Computed values

spinel Ga2ZnO4 (Fd-3m); r²SCAN; hole effective mass in the heaviest direction 2.07 m_0; energy separation to the next band at the valence band maximum 0.37 eV; minimum splitting between the top two valence bands near the VBM 0.00 eV; splitting between the spin-up and spin-down valence band maxima 0.00 eV